Calculated properties

When CsBrF2 (space group Pnnm, #58) is calculated with PBEsol+D3 (remark: doubtful: it relaxed to a cell whose proportions differ from the given one's by over 8%), the calculated E_gap is 3.09 eV.